Compound	Space group	Theory	Magnetic moment [μB/atom]
Sc2SeS2	Immm	DFT-r2SCAN	0.00